First-principles data

With r²SCAN + SOC, we obtain for electron transport in NbInB2O6 (space group #31) a Seebeck coefficient (1e+18 cm⁻³ doping, 300 K) of -484 μV K⁻¹, a Seebeck coefficient (1e+19 cm⁻³ doping, 300 K) of -289 μV K⁻¹, a Seebeck coefficient (1e+20 cm⁻³ doping, 300 K) of -122 μV K⁻¹ and a Seebeck coefficient (1e+21 cm⁻³ doping, 300 K) of -64 μV K⁻¹.

Calculations on electron transport in SnCdCu2Te3S (space group #8) with HSE06 + SOC yield a Seebeck coefficient (1e+18 cm⁻³ doping, 300 K) of -336 μV K⁻¹, a Seebeck coefficient (1e+19 cm⁻³ doping, 300 K) of -155 μV K⁻¹ and a Seebeck coefficient (1e+20 cm⁻³ doping, 300 K) of -46 μV K⁻¹.

Calculations on holes in MgCu2SiTe4 (space group #121) with r²SCAN + SOC (remark: The undoped crystal's own electrons and holes change the coefficient by 10 μV/K or more up to 10¹⁸ per cm³ at 900 K, and the second set's often at heavier doping and lower temperature too. Those values hang on the gap, and on giving electrons and holes the same relaxation time. r2SCAN usually makes a gap too narrow. HSE06 gives these bands a gap of 1.37 eV) yield a Seebeck coefficient (1e+18 cm⁻³ doping, 300 K) of 459 μV K⁻¹, a Seebeck coefficient (1e+19 cm⁻³ doping, 300 K) of 265 μV K⁻¹, a Seebeck coefficient (1e+20 cm⁻³ doping, 300 K) of 105 μV K⁻¹ and a Seebeck coefficient (1e+21 cm⁻³ doping, 300 K) of 38 μV K⁻¹.

Calculations on electron transport in GaAuHf (space group #187) with r²SCAN + SOC (remark: The undoped crystal's own electrons and holes change the coefficient by 10 μV/K or more up to 10²¹ per cm³ at 300 K, up to 10²¹ at 600 K and up to 10²¹ at 900 K, and the second set's often at heavier doping and lower temperature too. Those values hang on the overlap, and on giving electrons and holes the same relaxation time. HSE06 gives these bands no gap) yield a Seebeck coefficient (1e+18 cm⁻³ doping, 300 K) of -16 μV K⁻¹, a Seebeck coefficient (1e+19 cm⁻³ doping, 300 K) of -16 μV K⁻¹, a Seebeck coefficient (1e+20 cm⁻³ doping, 300 K) of -16 μV K⁻¹ and a Seebeck coefficient (1e+21 cm⁻³ doping, 300 K) of -14 μV K⁻¹.